DFT results

Si on La's site next to Y on La's site in hexagonal La2O3 (P-3m1) (charge 0, spin 1/2, about Cs symmetry, nucleus: La with 7 O at 2.37 to 2.75 Å, 7.0 Å from the atom with the most spin) was studied in PBEsol on HSE06 geometries (remark: this charge is never the stable one; the isotropic part lacks core polarization), where its isotropic ¹³⁹La hyperfine coupling a equals 13.4 MHz and its axial ¹³⁹La hyperfine coupling b (A∥ = a + 2b) equals -0.33 MHz.
An Al atom (in C4H10AlO; bonded to O and C, and to 2 O of the surface) of the adsorbed product of the step AlMe2(OiPr) → AlMe(OiPr)* + Me* on bare wurtzite ZnO(10-10) (coverage 0.75 per nm²) was studied in PBEsol ΔSCF on r2SCAN+rVV10 geometries (remark: its lab check passed, but had no case like this; its calibration, in a metal, may not carry over; the product may have lower forms), where its core-level Al 2p3/2 binding energy (from the vacuum level of the adsorbate-free surface, calibrated to one measured line) equals 78.78 eV.
Within PBEsol on r2SCAN geometries, bismuth substituting for molybdenum (Bi_{Mo}) in MoC (P6̄m2, #187) (remark: not checked against measurements) is found to have a solution energy (against bulk Bi and bulk Mo) of 7.55 eV.
Within r2SCAN+rVV10, the etch step H2O2(g) → H2O (near the surface, with no covalent bond to it) + O (on the site's neighbour Si and a further Si), with the surface's Si-Si and P-Si parted (the first reaction of H2O2 near the Si-Si back bond of (*Si)2(*SiH)SiH; doped with P; P in place of a subsurface Si, two bonds from the site) on Si(100)-(2×1), with one H on each dimer atom (1.18 nm² cell) (remark: a state is metallic, and so sensitive to the k-mesh) is found to have a O-O distance at the transition state (a bond that the reaction breaks) of 1.64 Å and a lower bound on the transition state's imaginary frequency of 690 cm-1.
The etch step (*N)2(*NH)SiF + H2O(g) → (*N)(*NH)SiF(OH) + *NH (H2O breaking the Si-N back bond (to *N)) on β-phase Si₃N₄ (0001) surface functionalized with fluorine at 6.0 atoms/nm² and NH at 6.0 groups/nm² (periodic slab with a lateral area of 1.50 nm²) was studied in RPBE//r2SCAN+rVV10 (remark: r2SCAN+rVV10 missed its lab check on barriers), where its activation barrier (from the adsorbed state) equals 1.92 eV, its transition-state energy (relative to the separated reactants) equals 1.86 eV and its reverse barrier equals 0.33 eV.
a freestanding ZrO₂ membrane with (1̄11) faces and 6 cation layers, derived from the monoclinic P21/c polymorph (with 2 H2O taken up on each face, doped with 1 La for Zr and 1 interstitial H per 44 Å² cell, dopants in the second cation layer) was studied in r2SCAN+rVV10 (remark: not checked against measurements; sensitive to the arrangement of H), where its change on doping in the vacuum-level step (face near the dopants minus far face) equals -0.24 eV.
Within rev-vdW-DF2, the reaction Cu(P(CH3)3)(Cp)* → Cu(Cp)* + P(CH3)3* on Al-terminated θ-CuAl2(001) precovered with 15.9 Al per nm² (simulation cell of 1.83 nm² in the surface plane) is found to have a Cu-P distance in the transition state (breaking bond) of 2.91 Å, a magnitude of the transition state's imaginary frequency (rigid slab) of 57 cm-1 and a zero-point correction to the forward barrier of -0.02 eV.
Within r2SCAN with semicore states, a Zn atom (bonded to 5 O at 2.02 to 2.22 Å) in a-GaZnO (Ga:Zn = 1:1) (pristine, quenched model 5) (remark: such values missed their lab check; a learned potential made the glass) is found to have a quadrupole coupling C_Q of ⁶⁷Zn of 11.4 MHz.
Within LAK on r2SCAN geometries, an In atom (bonded to 6 O at 2.14 to 2.25 Å) in a-In–Ga–Zn–O with cation ratio In:Ga:Zn = 10:1:1 (pristine, quenched model 5) (remark: such values missed their lab check, which had only other elements; a learned potential made the glass) is found to have a quadrupole coupling C_Q of ¹¹⁵In of 73 MHz.
An O atom (of a hydroxyl; neighbours In at 2.19 Å (which has 6 O), In at 2.32 Å (6 O), In at 2.43 Å (7 O); H at 0.976 Å; 0.98 Å from the defect) at interstitial H (charge +1; as a hydroxyl; nearest metals In at 2.4 Å, In at 2.7 Å, In at 2.7 Å, In at 2.8 Å and In at 2.8 Å) in amorphous In₂O₃ (spectral broadening 1 eV, measured ZnO peak used as the energy calibration standard) was studied in r2SCAN with half a core hole (remark: not checked against measurements; a learned potential made the glass), where its peak cross-section of the O K-edge absorption (1st of 4 peaks) equals 0.86 Mb, its peak cross-section of the O K-edge absorption (2nd of 4 peaks) equals 0.89 Mb, its peak cross-section of the O K-edge absorption (3rd of 4 peaks) equals 0.97 Mb and its peak cross-section of the O K-edge absorption (4th of 4 peaks) equals 0.47 Mb.
N_O with added H near the a-HfO₂/a-InGa₃Zn₂O₈ interface (2.3 Å into the a-InGa₃Zn₂O₈ from interface 1) was studied in TASK (remark: one site in one model; the glass itself may hold the carrier; the passivant doesn't stay bonded at the defect; includes a wider rearrangement of the stack; its depth differs with its charge; the same calculation in HSE06 missed its lab check), where its transition level above valence band of amorphous InGa3Zn2O8 (+6/+5) equals 0.07 eV.
the aqueous conversion of [Sc(C2O4)(OH)(H2O)4] (pentagonal bipyramidal, singlet, ligand bound by 2 carboxyl O) to [Sc(C2O4)(OH)(H2O)3] (octahedral, singlet, ligand bound by 2 carboxyl O) (balanced by liquid water; ligand, in any protonation state: oxalate) was studied in PBE0-D3(BJ)/SMD//B3LYP-D4 with no outer waters (remark: not checked against measurements), where its standard Gibbs energy change at 25 °C equals -10.7 kJ/mol.
Within HSE06 ΔSCF on r2SCAN+rVV10 geometries, an F atom (bonded to Cl, and to Hf of the surface) of intact adsorbed ClF3 on fluorine-terminated m-HfO₂(001) with a bridging F density of 7.6 nm⁻² (surface coverage 0.95 nm⁻²) (remark: its lab check passed, but had no case like this; one of several forms of this termination; the surface is metastable, as it has a lower form; at best metastable, as a reacted form is lower; less sure, as electrons probably drifted into a level that the hole pulls down) is found to have a core-level F 1s binding energy (from the vacuum level of the adsorbate-free surface, calibrated to one measured line) of 691.57 eV.
An O atom (bonded to N, and to Zr of the surface) of intact adsorbed N2O on hydroxyl-covered monoclinic ZrO₂(1̄11) with a bridging OH density of 4.5 × 10¹⁴ cm⁻² (surface coverage 0.75 nm⁻²) was studied in PBEsol ΔSCF on r2SCAN+rVV10 geometries (remark: its lab check passed, but had no case like this; less sure, as electrons probably drifted into a level that the hole pulls down), where its core-level O 1s binding energy (from the vacuum level of the adsorbate-free surface, calibrated to one measured line) equals 540.41 eV and its core-level O 1s binding-energy shift (relative to the substrate's own line) equals 5.58 eV.
Potassium substituting for gallium (K_{Ga}) in wurtzite GaN (charge +1, spin 3/2, about Cs symmetry, nucleus: Ga with 4 N at 1.92 to 1.96 Å, 1.96 Å from the atom with the most spin, mean of 2 alike) was studied in HSE06 (remark: a state with opposed spins is lower; the ground state is unsure; the isotropic part lacks core polarization), where its principal ⁶⁹Ga hyperfine value (smallest in size) equals -25.8 MHz, its principal ⁶⁹Ga hyperfine value (middle in size) equals -27.5 MHz and its principal ⁶⁹Ga hyperfine value (largest in size) equals -29.1 MHz.
Within HSE06-D3(BJ)//r2SCAN+rVV10, the etch step (*O)2Si(OH)2 + HF(g) + NH3(g) → (*O)2SiF(OH) + H2O(g) + NH3(g) (HF replacing OH, with NH3 as the proton's relay) on hydroxylated low-quartz SiO₂(0001) with 9.7 geminal Si-OH per nm² (lateral cell area of 1.44 nm²) (remark: not checked against measurements; a proton is already shared or passed in the adsorbed state) is found to have a co-adsorption energy of both molecules before reaction (negative if bound) of -1.32 eV.
a Si dangling bond backed by two Si and one Ge near the interface of the HfO₂/SiO₂ stack on Si₀.₇₅Ge₀.₂₅(001) strained to Si (0.4 Å into the Si0.75Ge0.25 from interface 1, the upper (001) face of Si0.75Ge0.25 against SiO2, total charge 0, reaction: Si-H + H′2 → Si-H′ + HH′) was studied in r2SCAN+rVV10 (remark: one path at one site in one model; the same calculation in HSE06 missed its lab check), where its reaction energy (final less initial state) equals 0.35 eV.
Within TASK, Al-site Zn near the a-Al₂O₃/a-InGaZnO₄ interface (distance to interface 2 = 4.9 Å, in a-Al₂O₃, O coordination number 5) (remark: one site in one model; the glass itself may hold the carrier; the same calculation in HSE06 missed its lab check) is found to have a transition level above valence band of amorphous InGaZnO4 (0/-1) of 0.33 eV.
Within PBEsol, tetragonal (P42/nmc) HfO2 with La on 6.25% of the cation sites and compensating vacancies on 1.56% of the O sites (clamped to the polar phase's (001) plane at 0% biaxial strain, in its own lowest orientation, one quasi-random Hf30La2O63 cell) (remark: the same calculation in r2SCAN+rVV10 missed its lab check; the tetragonal cell is distorted, and is tetragonal only on average) is found to have an energy relative to the polar Pca21 film of 48.5 meV per formula unit.
a 16-formula-unit rock-salt MgO cell with 2 Sc on the Mg sublattice and 1 empty Mg site (lowest arrangement found, stress-free, space group Fmm2, pseudocubic axes a ≤ b ≤ c) was studied in PBEsol (remark: not checked against measurements), where its lattice constant a equals 4.233 Å, its lattice constant b equals 4.233 Å, its lattice constant c equals 4.265 Å and its volume per formula unit equals 19.11 Å³.
the reaction SiHCl3* → SiHCl2* + Cl* on Si-terminated CoSi2(111) precovered with 9.0 Cl per nm² (1.12 nm² cell) was studied in harmonic transition-state theory on optB88-vdW//rev-vdW-DF2 (remark: the same calculation in rev-vdW-DF2 missed its lab check on clean surfaces' barriers; the barrier may be too high, as the path starts above the reactants' lowest state; the saddle has no imaginary mode on a rigid slab; may include a further rebuilding of the surface; the saddle is mainly another motion than the bond's breaking), where its log10 of the reaction probability per collision from the gas (300 °C, if the layer doesn't block it) equals -33.8.
Within r2SCAN, InAs (F4̄3m, #216) (stretched along [210], otherwise unconstrained) is found to have a transverse strain (along [001], at 26.2% tensile strain) of -19.0 % and a transverse strain (along [001], at 27.5% tensile strain) of -22.2 %.
Within optB86b-vdW, a parallel bilayer of SnS2 on HfS2 sliding from AbC AbC to AbC BcA stacking (sites lettered from the bottom, anions in capitals, strained to a common lattice) (remark: not checked against measurements; this method probably binds layers somewhat too strongly) is found to have an interlayer binding energy (in AbC AbC stacking) of 20.86 meV/Å², a sliding barrier (out of AbC AbC stacking) of 22.49 meV per unit cell, a sliding barrier per area (out of AbC AbC stacking) of 1.961 meV/Å² and a sliding barrier (out of AbC BcA stacking) of 7.07 meV per unit cell.
Vacancy-mediated cobalt diffusion in ZrC (Fm3̄m, #225) (replacing zirconium, with a zirconium-site vacancy as its partner) was studied in RPBE on r2SCAN geometries (remark: the same calculation in r2SCAN missed its lab check; a lower path may be missing), where its activation energy of diffusion at a fixed vacancy concentration equals 1.82 eV.
Within r2SCAN on HSE06 geometries, the hydrogen-carbon pair (Hᵢ–C_{Si}) in 3C-SiC (F4̄3m, #216) (3C polytype, charge 0, spin 1/2, about C3v symmetry, nucleus: C with 3 C at 1.57 Å and 1 H at 1.65 Å, part of the defect and with the most spin) (remark: in a test radical the isotropic part was over 25% off the all-electron value) is found to have an isotropic ¹³C hyperfine coupling a of 128 MHz and an axial ¹³C hyperfine coupling b (A∥ = a + 2b) of 52.9 MHz.
Within r2SCAN, the molecular O₂ interstitial defect in amorphous GaZnO (Ga/Zn = 5/1) (charge -1, as a superoxide ion, with O bonded to Ga at 2.14 Å, and O bonded to Ga at 1.98 Å) (remark: a learned potential made the glass) is found to have a O-O bond length of 1.314 Å, a highest harmonic wavenumber of the defect's atoms, with the host held of 1193 cm-1 and a mean Bader charge of that O of -0.38 e.
Tantalum substituting for aluminum (Ta_{Al}) in sapphire (Al₂O₃) (charge +1, spin 1/2, about C1 symmetry, nucleus: Al with 6 O at 1.85 to 1.98 Å, 3.59 Å from the atom with the most spin) was studied in PBEsol on HSE06 geometries, where its quadrupole coupling eQVzz/h of ²⁷Al equals 1.66 MHz and its net spin on the atom (in its Voronoi cell) equals 0.005 electrons.
the HfSSe-on-HfSe₂ bilayer, AbC BcA stacked, with the HfSSe layer ordered S-Hf-Se upward (stacking order: bottom → top, anions: uppercase, in-plane lattices: strained to match) was studied in optB86b-vdW (remark: not checked against measurements), where its electrostatic potential step (vacuum above minus below) equals -54.9 mV, its interlayer shear mode of rigid layers equals 8.9 cm-1 and its interlayer breathing mode of rigid layers equals 26.9 cm-1.
layered hexagonal phase of AlN containing beryllium at 8.33% and zirconium at 8.33% of the cation sites, constrained to stay flat (zero stress, one Al₄₀Be₄Zr₄N₄₈ special quasirandom structure (SQS)) was studied in r2SCAN+rVV10 (remark: not checked against measurements), where its lattice constant a equals 3.301 Å and its lattice constant c equals 4.244 Å.
The vacancy-titanium pair (V_{O}–Ti_{Hf}) in HfSiO₄ (I4₁/amd, #141) (charge -2, spin 1, about Cs symmetry, nucleus: O with 1 Si at 1.69 Å and 2 Hf at 2.14 to 2.22 Å, 3.97 Å from the atom with the most spin) was studied in PBEsol on HSE06 geometries, where its isotropic ¹⁷O hyperfine coupling a equals 3.82 MHz, its axial ¹⁷O hyperfine coupling b (A∥ = a + 2b) equals -0.23 MHz, its quadrupole coupling eQVzz/h of ¹⁷O equals -2.52 MHz and its net spin on the atom (in its Voronoi cell) equals 0.002 electrons.
Within HISS, interstitial H near the interface of amorphous Al2O3 on monolayer WSe2 (3.3 Å into the amorphous Al2O3 from interface 2, bonded to 1 O at charge +1, bonded to 2 Al at charge -1) (remark: one site in one model; shallow levels aren't counted; includes a wider rearrangement of the stack) is found to have a stable charge with the Fermi level at the VBM of monolayer WSe2 of 1 e and a stable charge with the Fermi level at the CBM of monolayer WSe2 of -1 e.
Na-doped CdTe (F-43m, 2.3×10²⁰ cm⁻³, 1.56% of Cd sites substituted) (host at its undoped r2SCAN+rVV10 lattice constants, with regularly spaced neutral dopants) was studied in r2SCAN (remark: the same calculation in HSE06 missed its lab check), where its change from spin-orbit coupling in the optical effective mass (undoped host with as many holes in rigid bands) equals 2 %.